orthorhombic RbSnBr3 (rubidium tin tribromide) in Pnma by r²SCAN+rVV10 => calculated least direct gap 1.22 eV
Cs3AlO3 in C2/m by r²SCAN => calculated least direct gap 3.35 eV
tetragonal Sr2Ca2Fe4O9 in I4/mmm by r²SCAN => volume 12.6 Å³ per atom
tetragonal LiPtAuZn in I4/mmm by r²SCAN+rVV10 => shear modulus 48 GPa, Young's modulus 127 GPa
orthorhombic PbYMn2O6 in Pmc2_1 by r²SCAN => largest atomic moment 2.99 μB, magnetisation 0.72 T, size of the spin polarisation at Fermi level 100 %, lead of parallel spins over the best other order 31 meV per magnetic atom
monoclinic Ba2SrNb2O8 in P2_1/c by r²SCAN => formation energy -3.14 eV per atom
rhombohedral GdO(OH) (gadolinium oxide hydroxide) in R-3m by r²SCAN+rVV10 => volume 12.0 Å³ per atom
Tl4GeTe4 in P21, no spin by r²SCAN+rVV10 => volume 34.5 Å³ per atom
cubic FeRuAl2 in Fm-3m, spin-paired calculation by r²SCAN => formation energy -0.37 eV per atom
trigonal CsNa5As2 in P3m1 by r²SCAN => volume 30.6 Å³ per atom
PdTiF8 in C2 by r²SCAN => formation energy -2.48 eV per atom
Li6Co3I14 in P2/m by r²SCAN+rVV10 => formation energy -0.74 eV per atom